Crystal	Space group	Case	Method	Result
NaAgCdSeS	P3m1, trigonal	+3% uniaxial deformation along [1-100]	r2SCAN	a-axis lattice constant 4.385 Å; cell length c 14.19 Å; theoretical density 5.094 g cm⁻³; mean nearest-neighbour distance 2.680 Å; minimum first-shell coordination distance d$_{min}$ of Ag 2.544 Å; average transverse strain -0.974 %
AsTe2	C2/m	-2% uniaxial strain along [100]	rev-vdW-DF2	a-axis lattice constant 17.17 Å; lattice parameter b 4.167 Å; cell length c 12.87 Å; theoretical density 5.971 g cm⁻³; mean nearest-neighbour distance 2.714 Å; minimum first-shell coordination distance d$_{min}$ of Te 2.666 Å
Bi4Te4SeS	P2/m	-0.75% uniaxial strain along [010]	HSE06+D3	a-axis lattice constant 7.398 Å; lattice parameter b 4.230 Å; cell length c 10.52 Å; theoretical density 7.566 g cm⁻³; mean nearest-neighbour distance 3.017 Å; minimum first-shell coordination distance d$_{min}$ of Bi 3.005 Å
Mg$_4$SSe$_2$Te	C222, orthorhombic	-1.6% uniaxial deformation along [001]	r2SCAN	a-axis lattice constant 6.021 Å; lattice parameter b 18.16 Å; cell length c 11.77 Å; theoretical density 3.212 g cm⁻³; mean nearest-neighbour distance 2.536 Å; minimum first-shell coordination distance d$_{min}$ of S 2.467 Å
Al3Te2Se2	C2/m	+1.5% biaxial strain in the (100) plane	r2SCAN	a-axis lattice constant 12.66 Å; lattice parameter b 3.912 Å; cell length c 6.924 Å; theoretical density 4.843 g cm⁻³; mean nearest-neighbour distance 2.613 Å; minimum first-shell coordination distance d$_{min}$ of Al 2.537 Å
NaLi$_2$Rh$_3$S$_6$	R-3, rhombohedral	-	HSE06	a-axis lattice constant 6.159 Å; cell length c 17.98 Å; theoretical density 4.537 g cm⁻³; mean nearest-neighbour distance 2.455 Å; minimum first-shell coordination distance d$_{min}$ of S 2.367 Å; d$_{max}$ from S to its first coordination shell 2.752 Å
MnCoNi$_{14}$	Amm2, orthorhombic	-1.2% uniaxial deformation along [010]	r2SCAN	a-axis lattice constant 8.112 Å; lattice parameter b 4.886 Å; cell length c 8.609 Å; theoretical density 9.107 g cm⁻³; mean nearest-neighbour distance 2.439 Å; minimum first-shell coordination distance d$_{min}$ of Co 2.439 Å
TiTeSe$_2$	Pm, monoclinic	+3.6% uniaxial deformation along [100]	r²SCAN+D3(BJ)	a-axis lattice constant 5.692 Å; lattice parameter b 3.555 Å; cell length c 9.511 Å; theoretical density 5.838 g cm⁻³; mean nearest-neighbour distance 2.571 Å; minimum first-shell coordination distance d$_{min}$ of Ti 2.592 Å